Computed values

Task: estimate the r²SCAN result for Mg on Si's site next to N on O's site in alpha-quartz SiO2 in P3221 (remark: Mg_Si–N_O can rearrange into a lower defect; the host may rearrange around Mg_Si(+1); a lower state of Mg_Si(+1) may be missing).
Answer: complex binding energy for (Mg_{Si}-N_{O})^{••} from Mg_{Si}^{•} + N_{O}^{•} (positive means attraction) 4.23 eV

Task: estimate the r2SCAN+rVV10 result for the (100) surface of La5Si2Bi2 in Cmce (ending in Bi over 2 La).
Answer: magnetic moment within the atomic spheres of the uppermost La atoms 0.00 Bohr magnetons

Task: estimate the r2SCAN+rVV10 result for the (10-14) surface of PbSnTe2 in R-3m (ending in PbSnTe2 over PbSnTe2).
Answer: surface relaxation Δz of the outer Te atoms (relative to the slab center, outward positive) -0.01 Å, surface relaxation Δz of the outer Sn atoms (relative to the slab center, outward positive) -0.17 Å and surface relaxation Δz of the outer Pb atoms (relative to the slab center, outward positive) -0.16 Å

Task: estimate the r2SCAN+rVV10 with HSE06 band edges result for fluorine replacing oxygen in Pb2O3 in R-3 (remark: further charges may be stable).
Answer: E(+1/-1) - E_VBM 1.62 eV and E_CBM - E(+1/-1) 0.66 eV